DFT results

In₂PSb in P4/mmm by DFT (PBEsol) → E_form 0.09 eV per atom
NbW in R3̄m by DFT (PBE) (remark: doubtful: it includes the strain energy of another functional's geometry) → E_form 0.42 eV per atom
TaNbN₂ in P3m1 by r2SCAN meta-GGA → E_form -0.90 eV per atom
GeSi₃C₆ in Cm by AM05 (remark: doubtful: it includes the strain energy of another functional's geometry) → E_form 0.51 eV per atom
VPtS₄ in C2/m by vdW-DF2 (remark: doubtful: it includes the strain energy of another functional's geometry) → E_form -0.74 eV per atom
WTaS4, sheet by vdW-DF-cx → E_form -1.08 eV per atom
Cu2AsCl in P4mm by rev-vdW-DF2 → E_form -0.10 eV per atom
LaY₂ScO₆ in R3 by r2SCAN meta-GGA (remark: doubtful: it includes the strain energy of another functional's geometry) → E_form -3.83 eV per atom
lithium bismuthate in R3̄ by DFT (PBEsol) → E_form -1.24 eV per atom
HfSiCN in R3m by r2SCAN meta-GGA (remark: doubtful: it includes the strain energy of another functional's geometry) → E_form -0.53 eV per atom
Ni₆SiSe₂ in I4mm by DFT (PBE) (remark: doubtful: it includes the strain energy of another functional's geometry) → E_form -0.30 eV per atom
K₂MnPI in Ima2 by MACE-MPA-0 (machine-learned potential) (remark: not the ground state) → E_form -0.57 eV per atom
Na₃MnNi₂O₆ in C2/m by PBE+U → E_form -1.64 eV per atom
CsInMoS₄ in F4̄3m by PET-OMat-S (machine-learned potential) → E_form -0.50 eV per atom
copper cobalt tin sulphide in Fmm2 by DFT (PBEsol) → E_form -0.35 eV per atom
CuInSn2O6 in Amm2 by r2SCAN meta-GGA → E_form -1.24 eV per atom
W₃GeSi₅ in Fmm2 by DFT (PBE) → E_form -0.25 eV per atom
Zr2S3Se in P3m1 by PET-OMAD-S (machine-learned potential) (remark: doubtful: it includes the strain energy of another functional's geometry) → E_form -1.52 eV per atom
Zr₃TaC₄ in R3̄m by PET-OMat-S (machine-learned potential) → E_form -0.88 eV per atom
cubic neodymium aluminum oxide by DFT (PBEsol) (remark: not the ground state) → E_form -3.34 eV per atom; vs measured: NdAlO3 (perovskite, R-3c): formation enthalpy -1794.1 kJ/mol (298 K)
Ho₂FeTcO₆ in I4/m by PBE+U → E_form -2.70 eV per atom
FeCoPtNi in Pmmm by r2SCAN meta-GGA (remark: doubtful: it includes the strain energy of another functional's geometry) → E_form -0.22 eV per atom
Pb₂HfNbO₆ in Fm3̄m by r2SCAN meta-GGA → E_form -2.50 eV per atom
Nb4AsP3 in Cc, Cc order with 50% unlike pairs by DFT-LDA (remark: doubtful: it includes the strain energy of another functional's geometry) → E_form -1.01 eV per atom
Zr₂Ti₂CN₃ in R3m by PET-OMAD-S (machine-learned potential) → E_form -1.69 eV per atom
In2Y3Al3N8 in Pm by DFT-LDA (remark: doubtful: it includes the strain energy of another functional's geometry) → E_form -1.24 eV per atom
WMoS₃Se in P3m1 by DFT (PBE) (remark: doubtful: it includes the strain energy of another functional's geometry) → E_form -0.75 eV per atom
Ga2SeS in P-3m1 by DFT-LDA (remark: doubtful: it includes the strain energy of another functional's geometry) → E_form -0.62 eV per atom
SrHfO3 in Cmcm by DFT-LDA (remark: doubtful: it includes the strain energy of another functional's geometry) → E_form -3.71 eV per atom; vs measured: SrHfO3 (monoclinic): formation enthalpy -1827 kJ/mol
Ta₃Nb₅ in Pmmm by r2SCAN meta-GGA → E_form 0.00 eV per atom
HfW₂TiSi₄ in Pm by rSCAN (remark: doubtful: it includes the strain energy of another functional's geometry) → E_form -0.34 eV per atom
InBNAs in P3m1 by PET-OMat-S (machine-learned potential) (remark: doubtful: it includes the strain energy of another functional's geometry) → E_form 0.41 eV per atom